Calculated properties

amorphous InGaZnO4 of low density (5.24 g/cm³), Zn atom (bonded to 4 O; 2.98 Å from the defect) at an O vacancy holding one H (charge +1; as H on metal; the missing O was bonded to 1 Ga and 2 Zn; nearest metals Ga at 1.9 Å, Zn at 2.1 Å, Zn at 2.2 Å, Zn at 3.0 Å and Ga at 3.0 Å) by LAK on r2SCAN geometries (remark: such values missed their lab check; a learned potential made the glass; includes a lasting rearrangement of the glass) → nuclear quadrupole coupling constant C_Q of ⁶⁷Zn -14.2 MHz